compound, space group, system, theory, remark, result
Cu1 Sn1 Zr1, #157, -, GAM, -, density of states within about 0.4 eV of the Fermi level 0.492 states/eV per atom
Hf1 Mg3 Sc4, #123, -, DFT-PBEsol, -, density of states within about 0.4 eV of the Fermi level 1.140 states/eV per atom
Ni8SnAs2, P-1, "(001) surface, 12.0 Å film", r2SCAN+rVV10, -, theoretical band gap 0.00 eV
As1 Mn2 P1 Pt10, #139, -, DFT (LDA), -, net magnetic moment 0.63 μB/atom
Si4Ge3Sn, Amm2, "neutral Si vacancy (next to 2 Ge, 1 Si and 1 Sn), 32-atom cell", DFT-HSE06, -, theoretical gap between filled and empty levels 0.000 eV
Ba1 Co2 N2, #140, "(101) facet, 10.0 Å thin film", DFT-r2SCAN, -, density of states within about 0.2 eV of the Fermi level 0.441 states/eV per atom
NbO, -, "(110) film, about 10 Å thick, with Ta for the outermost Nb", DFT-PBEsol, -, work function 3.51 eV
Ge1 Nb2 Ta3, #65, -, OFR2, doubtful: it includes the strain energy of another functional's geometry, formation energy -0.12 eV/atom
Au1 In4 Ni1, #123, "V(In)× defect, 24 atoms per supercell", DFT-r2SCAN, -, mean outward shift of the defect site's first shell of neighbours -0.049 Å; largest shift of a host atom 0.358 Å
In3 Pd1 Sc4, #123, "(110) facet, 9.3 Å thin film", DFT-HSE06, doubtful: it includes the strain energy of another functional's geometry, surface energy 1.09 J/m2
La2 Nb1 O8 Ta1, #3, "P(O) defect (site 1 of 4), P doping level: 12.5%", DD-r2SCANH, -, theoretical widest gap near the Fermi level 2.225 eV; theoretical gap between filled and empty levels 2.225 eV; net spin moment of the cell 1 μB; largest spin moment on one atom 0.316 μB
La2 Mg1 Pt3 Zn4, #21, "Ag(Zn) defect (site 1 of 3), 1/12 substitution", DFT-r2SCAN, -, substitution energy 0.58 eV